{"formula": "CaTiGeO5", "sg": "C2/c", "case": "O vacancy (VO), site multiplicity 4, Wyckoff letter e, coordinates 0 0.07 0.25", "xc": "DD-RSH-CAM", "remark": "further charges may be stable; By its imaginary polar vibration the perfect crystal would distort at 0 K, and these numbers are for the undistorted form", "(+2/+1) thermodynamic transition level below the conduction band edge [eV]": 1.26}
{"formula": "Pr2Zn6Ge3", "sg": "P-62m", "case": "neutral Ge vacancy (VGe), Ge-rich regime", "xc": "r²SCAN", "remark": "ends as Zn on Ge's site, 4.8 Å from a vacancy of Zn", "formation energy E_f [eV]": 1.15}
{"formula": "Mg4Rh7As6", "sg": "Im-3m", "xc": "r²SCAN", "energy of the lowest plasmon mode [eV]": 18.96}
{"formula": "GeSi2As4", "sg": "I-42m", "xc": "r²SCAN", "per-axis rms displacement of Ge atoms from equilibrium at 0 K [angstrom]": 0.042, "per-axis rms displacement of Si atoms from equilibrium at 0 K [angstrom]": 0.050, "per-axis rms displacement of As atoms from equilibrium at 0 K [angstrom]": 0.042}
{"formula": "stetindite (CeSiO4)", "case": "O self-interstitial (O_i)", "xc": "r2SCAN with HSE06 band edges", "(0/−2) thermodynamic transition level below the conduction band edge [eV]": 0.30}
{"formula": "Co4IrGa5", "sg": "P4/mmm", "xc": "r²SCAN", "principal EFG component Vzz at the Ir site [×10²¹ V/m²]": 3.77, "quadrupole asymmetry parameter for iridium": 0.00, "unsigned quadrupole coupling constant (QCC) of Ir [MHz]": 74.3, "Ir NQR frequency ν_NQR (highest line) [MHz]": 37.2}
{"formula": "GeTe", "sg": "Cmcm", "measured": "GeTe (R3m): refractive index = 6", "xc": "r2SCAN+rVV10 shifted to the HSE06 gap", "real refractive index (589 nm)": 3.18}
{"formula": "NiRhPdPt", "sg": "I-4m2", "xc": "r2SCAN with spin–orbit coupling", "magneto-crystalline anisotropy energy density K_MCA [MJ/m³]": 2.04, "magnetocrystalline energy [meV per magnetic atom]": 0.35, "magnetocrystalline anisotropy field μ₀H_A [T]": 8.6, "magnetic hardness parameter κ": 2.67, "theoretical maximum energy product [kJ/m³]": 72}